DFT results

Calculations on ScInN2 [R-3m] with DFT (PBEsol) yield an electron effective mass m* of 0.40 m_0. With HSE06@PBE, we obtain for ordered InP0.75As0.25 [Cm] ((001)-plane biaxial strain: +1%) a theoretical band gap of 0.9 eV.